diamond cubic elemental silicon, N at an interstitial site (N_i), charge 0, spin 1/2, about Cs symmetry, nucleus: Si with 1 N at 1.73 Å and 3 Si at 2.29 to 2.65 Å, with the most spin | hybrid DFT (HSE06) | atomic spin population (Voronoi partitioning) 0.424 electrons | atomic s spin population ρ_s (PAW sphere) 0.021 electrons | site-projected net spin of p character (PAW sphere) 0.147 electrons | atomic d spin population ρ_d (PAW sphere) 0.002 electrons
4H-carborundum, vacancy–P defect pair (V_C–P_Si), 4H polytype, charge 0, spin 1/2, on the quasi-cubic site of C and the quasi-cubic site of Si, about Cs symmetry, nucleus: Si with 3 C at 1.89 Å, with the most spin | DD-PBE0 on HSE06 geometries | atomic spin population (Voronoi partitioning) 0.379 electrons
monoclinic hafnium dioxide (space group P2_1/c), vacancy–Ti defect pair (V_O–Ti_Hf), charge -2, spin 1, on the O site with 4 Hf at a mean 2.20 Å, about C1 symmetry, nucleus: Hf with 7 O at 2.04 to 2.27 Å, 3.37 Å from the atom with the most spin | DD-PBE0 on HSE06 geometries | atomic spin population (Voronoi partitioning) 0.013 electrons
β-trisilicon tetranitride, O–O defect pair (O_i–O_i), charge -1, spin 1/2, about C1 symmetry, nucleus: Si with 4 N at 1.72 to 1.74 Å, 2.61 Å from the atom with the most spin | DD-PBE0 on HSE06 geometries | atomic spin population (Voronoi partitioning) 0.022 electrons